Formula & Symmetry & Functional & Remark & Effective mass of electrons [mₑ] \\
\hline
Mg$_2$PbI$_6$ & #12 & HSE06 & - & 0.51 \\
KAcSn$_2$Se$_4$ & #139 & mBJ & - & 0.15 \\
BiIn$_2$LaTe$_6$ & #8 & optB88-vdW & - & 0.29 \\
Pb2GeS2Se & I4/mmm & PBEsol & doubtful: the gap is so narrow that the bands may be inverted & 0.15 \\